r2SCAN+rVV10 predicts that a Li dopant on a Cd site (LiCd) in hexagonal CdS has a distance from the Li atom to its nearest neighbour, S (charge +1) of 2.29 Å and a displacement of the Li atom from the lattice site (charge +1) of 0.47 Å.